First-principles data

TlOH·H2O (Pc) by HSE06 -> computed E_gap 3.91 eV
GaAsBr (P-3m1, No. 164) by HSE06 with spin-orbit coupling -> computed E_gap 0.95 eV
Rb2Ge2Si2O7 (P-3m1, No. 164) by HSE06 -> computed E_gap 4.57 eV
KBa2Bi3O9 (P-3m1, No. 164) by r2SCAN -> computed E_gap 0.00 eV
MgMoTe2Cl2 (P3m1, No. 156) by rev-vdW-DF2 -> computed E_gap 1.04 eV
NaCa4Ta3S12 (P21/c, No. 14) by r2SCAN -> computed E_gap 2.83 eV
NbMo2Al (Ama2, No. 40) by r2SCAN+rVV10 -> computed E_gap 0.00 eV
magnesium metasilicate orthopyroxene by HSE06 -> computed E_gap 6.77 eV [observed: band gap 8.8 eV (enstatite, 300 K, normal-incidence specular reflectance)]
B2As4O9 (P63, No. 173) by HSE06 -> computed E_gap 4.72 eV
Ca7Mg5Te4O24 (R3, No. 146) by r2SCAN -> computed E_gap 3.95 eV
pyrite-type zinc fluoride by r2SCAN -> computed E_gap 4.31 eV [observed: ZnF2 (P42/mnm): band gap 7.0 eV]
beta-cristobalite silica (I-42d, No. 122) by DD-r2SCANH -> computed E_gap 10.82 eV [observed: SiO2 (α-quartz, P3121): band gap 8.9 eV]
LiScTe2 (P3m1, No. 156) by G0W0 with spin-orbit coupling -> computed E_gap 1.76 eV
KBrCl2 (Pbca, No. 61) by r2SCAN+rVV10 -> computed E_gap 2.82 eV
inverse spinel Zn2SnO4 (Imma), start: HSE06 by GW (G₀W₀@HSE06) -> computed E_gap 3.69 eV
Mg4ZnO5 (I4/mmm, No. 139) by HSE06 -> computed E_gap 4.65 eV